Simulation summary

Formula & Space group & Case & Method & Result \\
\hline
Ag2CdSiSe3S & Pc & (010) surface & DFT (r2SCAN) & surface energy 0.22 J m-2 \\
Cu$_{13}$Al$_{3}$ & #38 & - & DFT (r2SCAN) & magnetic moment 0.00 μB per atom \\
ZnBiAs & #1 & - & r2SCAN+rVV10 & formation energy per atom 0.08 eV/atom \\
Ni$_{7}$Zn$_{2}$Ga$_{3}$ & #69 & - & DFT (r2SCAN) & theoretical density 9.03 g cm⁻³; formation energy ΔE$_{cp}$ relative to the most competing phases 17 meV atom⁻¹; cohesive energy (E$_{coh}$) 3.96 eV/atom; electronic density of states at the Fermi level N(E$_{F}$) 0.41 per eV per atom \\
Hf$_{3}$C$_{2}$O & #71 & - & DFT (r2SCAN) & B$_{0}$ 236 GPa \\
Pd$_{4}$InGe & #62 & - & DFT (r2SCAN) & theoretical density 10.56 g cm⁻³; formation energy ΔE$_{cp}$ relative to the most competing phases 30 meV atom⁻¹; cohesive energy (E$_{coh}$) 4.29 eV/atom; electronic density of states at the Fermi level N(E$_{F}$) 0.35 per eV per atom \\
PbNbO$_{3}$ & #74 & (121) slab & DFT (r2SCAN) & work function Φ 3.63 eV \\
ZrO$_{2}$ (zirconium(IV) oxide) & #137 & - & DFT (r2SCAN) & LTC in the direction of easiest heat flow at 300 K from the phonon Boltzmann equation at the r2SCAN level 6.02 W m-1 K-1 \\